According to PET-OMat-S+D3(BJ) (machine-learned potential), Pb substituting for Si (site 2 of 4) in RuSi4P4 (P1) (1 in 16) has a ΔE_sub of 2.0 eV. At the DFT-PBEsol level, Ga on the Zn site in tetragonal Sc2RuZn4 intermetallic (P4/nmm) (1/16 substitution) shows a ΔE_sub of -0.4 eV. According to DFT-HSE06, Nb on the Ta site in tetragonal TaIr5Al4 intermetallic (P4/mmm) (1/4 substitution) has a ΔE_sub of 0.1 eV. At the DFT-PBEsol level, P on the Ge site (site 1 of 6) in monoclinic ordered Sn0.2Ge0.6Si0.2 (Cm) (1/18 substitution) (remark: doubtful) shows a ΔE_sub of 0.4 eV. At the DFT-PBEsol level, Au on the Co site in hexagonal Mo2Rh3Co3 intermetallic (P-6m2) (1/9 substitution) shows a ΔE_sub of 0.7 eV. According to DFT-r2SCAN, Fe on the Mn site in monoclinic sodium manganese tin oxide Na2MnSnO4 (P2/m) (1/4 substitution) has a ΔE_sub of 1.3 eV. At the rVV10 level, O on the N site in r-BN (R3m) (1/32 substitution) shows a ΔE_sub of 1.4 eV. According to MS-B86bl, Mg substituting for Sc in ScIn2AlN4 (Amm2) (1 in 4) (remark: doubtful: it includes the strain energy of another functional's geometry) has a ΔE_sub of 3.4 eV. At the MACE-MPA-0 (machine-learned potential) level, Fe on the Ni site in tetragonal ZrIr2Ni intermetallic (P4/mmm) (1/8 substitution) shows a ΔE_sub of 0.6 eV. At the DFT-HSE06 level, Sb on the Si site in orthorhombic ZnSiO3 (Ibam) (1/8 substitution) shows a ΔE_sub of 6.4 eV. According to DFT-HSE06, Ba on the Ti site in α-PbO2-type TiO2 (1/16 substitution) (remark: doubtful: it includes the strain energy of another functional's geometry) has a ΔE_sub of 6.8 eV. At the SG4 level, Zr on the Ti site in cubic titanium cobalt germanide Ti4Co7Ge6 (Im-3m) (1/8 substitution) shows a ΔE_sub of -0.3 eV.